First-principles data

## C(010) (space group Immm, #71)
r²SCAN+rVV10 results
surface energy: 0.1 J/m²
expt.: C (graphite, P63/mmc): mean surface energy 0.11 J/m² (powder)

## SrLuScGa2OS6 (space group P312), (10-11) surface
r²SCAN+rVV10 results
remark: may be polar
surface energy: 0.7 J/m²

## scheelite-type LuVO4 (space group I41/a)
r²SCAN+U results
mean linear thermal expansion at 300 K in the full quasi-harmonic approximation by r2SCAN+U: 6.9 10⁻⁶/K
share of the positive part of the expansion at 300 K that modes with a negative Grüneisen parameter cancel, by r2SCAN+U: 0.00 %
expt.: LuVO4 (zircon, I41/amd): linear thermal expansion coefficient 6.34 10⁻⁶/K (298 to 1273 K, average over axes, high-temperature XRD)

## Hf4ReMnIr2 (space group R-3m, #166)
DFT-r2SCAN results
net magnetic moment: 0.0 μB per atom